Zn2HfSiO6 (R3) / DFT-PBE / effective mass of electrons: 0.35 m₀